r²SCAN run on silicon carbodiimide nitride (space group Aea2, No. 41), W_C defect finished: Bader charge of the W atom in charge state -4 = 2.19 e